Simulation summary

[r2SCAN+rVV10+SOC] montroydite (HgO) (Pnma), Bi substituting for Hg, 1 in 16: substitution energy E_sub = 0.0 eV